Compound; Space group; Case; Theory; Result
NaCl-type magnesium selenide; -; hole transport; HSE06+SOC; "peak τ-scaled power factor σS²/τ at 300 K 11 ×10¹⁰ W/(m K² s); peak τ-scaled power factor σS²/τ at 600 K 38 ×10¹⁰ W/(m K² s); peak τ-scaled power factor σS²/τ at 900 K 72 ×10¹⁰ W/(m K² s)"
Nb2Mg3O8; C2/m; absolute temperature 300 K; r²SCAN; "50% thermal conductivity accumulation frequency at 100 nm grain size 100 cm-1; 90% thermal conductivity accumulation frequency at 100 nm grain size 282 cm-1"
Ti2MgCaO6; R3; -; r²SCAN; "wavenumber ν̃ of the most intense IR line 294 cm-1; integrated molar absorption coefficient of the strongest IR band 2500 km/mol; sum of IR intensities 11379 km/mol; highest polar LO phonon frequency 786 cm-1"
SmNa3Br6; R-3; -; r²SCAN and r²SCAN+rVV10; "ion-clamped dielectric constant 2.94; ionic permittivity 3.48; refr. index 1.71; optical birefringence 0.046; normal-incidence reflectivity from ε∞ 0.069; electronic polarizability αe 29.1 Å³ per formula unit"